First-principles data

Compound & Symmetry & Case & Theory & Remark & Result \\
\hline
AgSc$_{2}$AsSe$_{2}$ & I-4m2 & +3% uniaxial strain along [100] & DFT-r2SCAN & - & strain energy 2.154 meV atom⁻¹; uniaxial stress (tension positive) 0.811 GPa \\
Cu2InAlS2Se2 & P1 & - & MACE-MPA-0 (machine-learned potential) & - & B$_{0}$ 62 GPa \\
InGa$_{4}$As$_{4}$Sb & R3m & - & DFT (LDA) & - & volume per atom 24 Å³ per atom \\
LiMn$_{2}$IO$_{6}$ & R3 & - & DFT-r2SCAN & - & directional harmonic mean hole mass ⟨1/m$_{h}$*⟩⁻¹ 1.516 m_e; maximum site-projected spin moment 4.068 Bohr magnetons \\
NbMo$_{3}$ & Immm & at 8 GPa & BLYP & without LO-TO splitting & highest Γ-point phonon frequency 257 1/cm \\
LiTaRuPb & F-43m & - & rMS-RPBEl & - & directional harmonic mean hole mass ⟨1/m$_{h}$*⟩⁻¹ 0.604 m_e \\
Co$_{4}$GeSi & P4/mmm & - & DFT-HSE06 & doubtful & enthalpy of formation 0.2 eV atom⁻¹ \\
BiSb$_{3}$Se$_{6}$ & Pm & - & rVV10 & - & lowest zone-center optical phonon frequency (negative if imaginary) 41.32 1/cm \\